{"formula": "SnGePb4", "sg": "#156", "xc": "PBEsol", "heat of formation [eV/atom]": 0.27}
{"formula": "V4WRu", "sg": "#123", "xc": "optB88-vdW", "DOS near EF (about ±0.2 eV) [states/eV per atom]": 0.600}
{"formula": "WMoAl10", "sg": "#149", "xc": "HSE06", "calculated band-gap energy [eV]": 0.00}
{"formula": "RbAgPbF6", "sg": "#149", "case": "on the lattice of CsAgPbF6", "xc": "r2SCAN", "frequency of the lowest Γ-point optical mode (negative values denote imaginary frequencies) [cm-1]": 39.45, "mean high-frequency relative permittivity": 2.054, "orientationally averaged refractive index in the long-wavelength limit": 1.433}
{"formula": "Sr2Zn2GeSn", "sg": "#187", "xc": "WC", "DOS near EF (about ±0.2 eV) [states/eV per atom]": 0.284}
{"formula": "MgZnSeTe", "sg": "R3m", "xc": "BEEF-vdW", "remark": "without LO-TO splitting", "maximum zone-center phonon frequency (no LO-TO splitting) [cm-1]": 251}
{"formula": "W5TiAl2", "sg": "P-4m2", "xc": "PBEsol", "volume [Å^3/atom]": 15.2}
{"formula": "Zn2Ge2Bi3As", "sg": "C2", "xc": "r2SCAN", "heat of formation [eV/atom]": 0.06}
{"formula": "MnRu3Ga2", "sg": "P-3m1", "xc": "PBEsol", "incompressibility [GPa]": 240}
{"formula": "ScSF", "sg": "#129", "case": "on the lattice of YSF", "xc": "rev-vdW-DF2", "calculated band-gap energy [eV]": 0.96}
{"formula": "Sc2Rh3In2", "sg": "#166", "xc": "PBEsol", "heat of formation [eV/atom]": -0.74}
{"formula": "Ti6RhNi", "sg": "#200", "xc": "PBEsol", "frequency of the lowest Γ-point optical mode (negative values denote imaginary frequencies) [cm-1]": 136.8}
{"formula": "SrPtZn", "sg": "#187", "xc": "r2SCAN+SOC", "DOS near EF (about ±0.2 eV) [states/eV per atom]": 0.388}
{"formula": "MgCdZnSe3", "sg": "#156", "xc": "MACE-MPA-0 (machine-learned potential)", "remark": "without LO-TO splitting", "maximum zone-center phonon frequency (no LO-TO splitting) [cm-1]": 289}
{"formula": "Ta5Ge", "sg": "#65", "xc": "r2SCAN", "frequency of the lowest Γ-point optical mode (negative values denote imaginary frequencies) [cm-1]": 53.37}
{"formula": "In2GaAlAs4", "sg": "Cm", "xc": "r2SCAN", "mean As-site bond distance (CN = 4) [Å]": 2.553}